Computed values

rhombohedral YLuAsSb (R3m); MACE-MPA-0 (machine-learned potential); modulus of rigidity (Hill average): 42.13 GPa; modulus of elasticity (Hill average): 104.9 GPa; c11: 119.4 GPa; c12: 36.38 GPa; c13: 49.22 GPa; c33: 110.3 GPa
tetragonal CeAsSb (P4/nmm); r2SCAN; modulus of rigidity (Hill average): 42.63 GPa; modulus of elasticity (Hill average): 107.2 GPa; c11: 143.1 GPa; c12: 71.85 GPa; c13: 36.25 GPa; c33: 107.4 GPa
monoclinic RuMnSi2 (P2_1); MACE-MPA-0 (machine-learned potential); modulus of rigidity (Hill average): 122.3 GPa; modulus of elasticity (Hill average): 302.0 GPa; isotropic Poisson ratio (VRH): 0.234; polycrystalline longitudinal sound velocity: 7.076 km/s; speed of sound (shear waves, polycrystal): 4.169 km/s; Debye characteristic temperature from elastic data: 592.5 K
monoclinic Cd4Ba3Ge2 (C2/m); PET-MAD-S 1.6 (machine-learned potential); modulus of rigidity (Hill average): 22.18 GPa; modulus of elasticity (Hill average): 54.78 GPa; isotropic Poisson ratio (VRH): 0.235; polycrystalline longitudinal sound velocity: 3.296 km/s; speed of sound (shear waves, polycrystal): 1.940 km/s; Debye characteristic temperature from elastic data: 202.6 K
Ti6W5Al (Immm); SevenNet-l3i5 (machine-learned potential); modulus of rigidity (Hill average): 46.55 GPa; modulus of elasticity (Hill average): 129.0 GPa; isotropic Poisson ratio (VRH): 0.385; polycrystalline longitudinal sound velocity: 4.839 km/s; speed of sound (shear waves, polycrystal): 2.091 km/s; Debye characteristic temperature from elastic data: 278.9 K
MnAl2GeO6 (R3), on the lattice of MnAl2SnO6; r2SCAN; modulus of rigidity (Hill average): 90.34 GPa; modulus of elasticity (Hill average): 229.6 GPa; c11: 326.1 GPa; c12: 128.1 GPa; c13: 70.92 GPa; c33: 314.6 GPa
tetragonal Zn4BeTe5 (I-4), same cell size and shape as BeCd4Te5; PBEsol; modulus of rigidity (Hill average): 21.65 GPa; modulus of elasticity (Hill average): 49.49 GPa; c11: 48.77 GPa; c12: 8.83 GPa; c13: 11.65 GPa
orthorhombic Co5Rh3 (Pmm2); MACE-MPA-0 (machine-learned potential); modulus of rigidity (Hill average): 97.97 GPa; modulus of elasticity (Hill average): 255.0 GPa; isotropic Poisson ratio (VRH): 0.301; polycrystalline longitudinal sound velocity: 5.832 km/s; speed of sound (shear waves, polycrystal): 3.109 km/s; Debye characteristic temperature from elastic data: 447.3 K
Rh3Cu2 (R-3m); PET-OMAD-S (machine-learned potential); modulus of rigidity (Hill average): 112.3 GPa; modulus of elasticity (Hill average): 289.5 GPa; c11: 426.4 GPa; c12: 150.4 GPa; c13: 129.9 GPa; c33: 387.2 GPa
triclinic AlTeF (P-1); rev-vdW-DF2; modulus of rigidity (Hill average): 13.18 GPa; modulus of elasticity (Hill average): 33.04 GPa; isotropic Poisson ratio (VRH): 0.253
Cd3Be2STe4 (Cm); r2SCAN; modulus of rigidity (Hill average): 21.89 GPa; modulus of elasticity (Hill average): 57.14 GPa; isotropic Poisson ratio (VRH): 0.305; polycrystalline longitudinal sound velocity: 3.804 km/s; speed of sound (shear waves, polycrystal): 2.014 km/s
tetragonal ZrV4 (I4/m); PET-OMat-S (machine-learned potential); modulus of rigidity (Hill average): 16.92 GPa; modulus of elasticity (Hill average): 48.67 GPa; c11: 157.7 GPa; c12: 133.9 GPa; c13: 98.85 GPa; c33: 200.5 GPa